Computed values

Within RPA+rSE@PBEsol//r2SCAN+rVV10, SiH4 adsorbed on a β-Si3N4(10-10) surface terminated with 4.5 NH2 nm⁻² and 4.5 NH nm⁻² (not dissociated, surface concentration 0.76E14 cm-2) (remark: not checked against measurements) is found to have an adsorption energy, defined as E(adsorbate/surface) − E(surface) − E(free adsorbate) of -0.28 eV.
Within rev-vdW-DF2, MoOBr on the (111) surface of molybdenum (remark: this method missed its lab check) is found to have an energy of adsorption (negative = exothermic) of -7.02 eV and a formation energy relative to Mo(s), HBr(g), H2O(g) and H2(g) of -3.63 eV.
dicobalt hexacarbonyl tert-butylacetylene adsorbed on bare NiSi(010), in the setting Pnma, whose b is the shortest axis (not dissociated, surface concentration 0.44E14 cm-2) was studied in vdW-DF2 (remark: not checked against measurements; may include a relaxation of the slab itself; partly dissociated, with a bond stretched by over 18%; the thin slab distorts; the surface is metastable, as it has a lower form; a bond of the surface opens), where its adsorption energy, defined as E(adsorbate/surface) − E(surface) − E(free adsorbate) equals -1.07 eV.
Zr(NEtMe)4 adsorbed on 4H-SiC(0001), with one OH on each top Si atom (not dissociated, surface concentration 0.56E14 cm-2) was studied in r2SCAN+rVV10 (remark: not checked against measurements; an idealized termination), where its adsorption energy, defined as E(adsorbate/surface) − E(surface) − E(free adsorbate) equals -0.83 eV.
H2S adsorbed on fluorinated rutile SnO2(110) with 4.7 terminal and 4.7 bridging F per nm² (not dissociated, surface concentration 0.78E14 cm-2) was studied in rev-vdW-DF2//r2SCAN+rVV10 (remark: not checked against measurements; depends on the slab's thickness), where its adsorption energy, defined as E(adsorbate/surface) − E(surface) − E(free adsorbate) equals -0.58 eV.
H2S adsorbed on fluorinated monoclinic HfO2(-111), with 18.3 F per nm² (coverage 0.76 per nm², intact) was studied in rev-vdW-DF2//r2SCAN+rVV10 (remark: not checked against measurements; the surface is metastable, as it has a lower form; a bond of the surface opens), where its adsorption energy, defined as E(adsorbate/surface) − E(surface) − E(free adsorbate) equals -0.52 eV.
Within r2SCAN+rVV10//rev-vdW-DF2, F adatom on the Si-terminated (110) surface of Mo5Si3 (remark: the same calculation in rev-vdW-DF2 missed its lab check) is found to have an energy of adsorption (negative = exothermic) of -4.92 eV and a formation energy referenced to gas-phase HF and H2 of -1.25 eV.
MoF6 on the bare surface of amorphous InGaZnO4 (not dissociated, surface concentration 0.86E14 cm-2) was studied in ωB97M-V//r2SCAN+rVV10 (remark: not checked against measurements; partly dissociated, with a bond stretched by over 18%; one small patch, and a learned potential made the glass; a bond of the surface opens), where its adsorption energy, defined as E(adsorbate/surface) − E(surface) − E(free adsorbate) equals -2.76 eV.
Within rev-vdW-DF2, atomically adsorbed chlorine on CH2CHCH2-covered CoSi2(111) (Si-terminated, initial CH2CHCH2 coverage 6.3/nm²) (slab cell with a surface area of 1.12 nm²) (remark: this method missed its lab check on clean surfaces; the surface itself rearranges; the layer rearranges into a higher form than its reference, and a lower one may exist; the search may have missed a lower arrangement of the layer) is found to have an energy of adsorption (negative = exothermic) of -3.20 eV and a change in adsorption energy relative to the clean surface (positive = weaker binding) of 0.03 eV.
Within rev-vdW-DF2, AlH2[MeC(NMe)2] on the Ir(111) surface (Me-amd: N,N'-dimethylacetamidinate) (remark: this method missed its lab check; a bond is so stretched that an adsorbate may be little more than its pieces) is found to have an energy of adsorption (negative = exothermic) of -4.16 eV and a formation energy relative to Al(s), CH4(g), NH3(g) and H2(g) of -0.06 eV.
MgCp2 adsorbed on Si0.5Ge0.5(100)-(2×1), with one H on each dimer atom (not dissociated, surface concentration 0.82E14 cm-2) was studied in HSE06-D3//r2SCAN+rVV10 (remark: not checked against measurements; one random arrangement of the alloy), where its adsorption energy, defined as E(adsorbate/surface) − E(surface) − E(free adsorbate) equals -0.64 eV.
surface-bound CH3CH(CH3)OH on aluminum-terminated Al3Ti(110) was studied in optB88-vdW//rev-vdW-DF2 (remark: the same calculation in rev-vdW-DF2 missed its lab check), where its energy of adsorption (negative = exothermic) equals -0.89 eV and its formation energy taking CH4(g), H2O(g) and H2(g) as reference states equals 1.23 eV.
NH3 on the (101) surface of α-cristobalite SiO2 carrying 4.9 OCH3 groups per nm² (not dissociated, surface concentration 0.61E14 cm-2) was studied in CCSD(T)-corrected RPA+rSE//r2SCAN+rVV10 (remark: not checked against measurements; distant slab atoms move, so it may depend on the cell's size; at best metastable, as a reacted form is lower in r2SCAN+rVV10), where its adsorption energy, defined as E(adsorbate/surface) − E(surface) − E(free adsorbate) equals -0.28 eV.
H2S adsorbate on a clean TiN(100) substrate (not dissociated, surface concentration 0.86E14 cm-2) was studied in vdW-DF2 (remark: the same calculation in r2SCAN+rVV10 missed its lab check), where its adsorption energy, defined as E(adsorbate/surface) − E(surface) − E(free adsorbate) equals -0.43 eV.
Within HSE06-D3//r2SCAN+rVV10, N2O adsorbed on bare anatase TiO2(101) (coverage 0.86 per nm², intact) is found to have an adsorption energy, defined as E(adsorbate/surface) − E(surface) − E(free adsorbate) of -0.46 eV.
HfI4 on clean β-Mo2N(001) (not dissociated, surface concentration 0.69E14 cm-2) was studied in r2SCAN+rVV10 (remark: this method missed its lab check; the surface is metastable, as it has a lower form), where its adsorption energy, defined as E(adsorbate/surface) − E(surface) − E(free adsorbate) equals -5.09 eV.
Within RPA@PBEsol//r2SCAN+rVV10, InMe3 adsorbed on a free monolayer of MoS2 (not dissociated, surface concentration 0.72E14 cm-2) (remark: not checked against measurements) is found to have an adsorption energy, defined as E(adsorbate/surface) − E(surface) − E(free adsorbate) of -0.46 eV.
CH3CH(CH3)NCHCH3 adsorbed on Al-terminated θ-CuAl2(001) was studied in r2SCAN+rVV10//rev-vdW-DF2 (remark: the same calculation in rev-vdW-DF2 missed its lab check), where its energy of adsorption (negative = exothermic) equals -2.39 eV and its formation energy taking CH4(g), NH3(g) and H2(g) as reference states equals 2.73 eV.
SiMe3(OMe) adsorbed on bare Si(100), with buckled dimers (p(2×2)) (not dissociated, surface concentration 0.85E14 cm-2) was studied in ωB97M-V//r2SCAN+rVV10 (remark: the same calculation in r2SCAN+rVV10 missed its lab check; at best metastable, as a reacted form is lower in r2SCAN+rVV10), where its adsorption energy, defined as E(adsorbate/surface) − E(surface) − E(free adsorbate) equals -1.58 eV.
Within RPBE-D3//r2SCAN+rVV10, MeOH adsorbed on bare Ge(100), with buckled dimers (p(2×2)) (not dissociated, surface concentration 0.78E14 cm-2) (remark: the same calculation in r2SCAN+rVV10 missed its lab check) is found to have an adsorption energy, defined as E(adsorbate/surface) − E(surface) − E(free adsorbate) of -0.54 eV.
Within RPBE//rev-vdW-DF2, cyclo[CH2CH2CH2CHCH]* on Al/Ir-terminated IrAl(110) (remark: the same calculation in rev-vdW-DF2 missed its lab check) is found to have an energy of adsorption (negative = exothermic) of -0.27 eV and a formation energy referenced to gas-phase CH4 and H2 of 5.10 eV.
bis(1-dimethylamino-2-propoxo)nickel adsorbed on bare Cu(111) (coverage 0.67 per nm², intact) was studied in rev-vdW-DF2 (remark: the same calculation in r2SCAN+rVV10 missed its lab check; partly dissociated, with a bond stretched by over 18%), where its adsorption energy, defined as E(adsorbate/surface) − E(surface) − E(free adsorbate) equals -1.65 eV.
O3 on Cl/Rh(111) at an Cl precoverage of 4.0 atoms/nm² (slab cell with a surface area of 1.01 nm²) was studied in RPBE//rev-vdW-DF2 (remark: the same calculation in rev-vdW-DF2 missed its lab check on clean surfaces; an adsorbed state may be short-lived; it may split as it lands), where its energy of adsorption (negative = exothermic) equals -1.45 eV.
AsH3 adsorbed on a free sheet of graphene (coverage 0.77 per nm², intact) was studied in RPBE-D3//r2SCAN+rVV10 (remark: not checked against measurements), where its adsorption energy, defined as E(adsorbate/surface) − E(surface) − E(free adsorbate) equals -0.21 eV.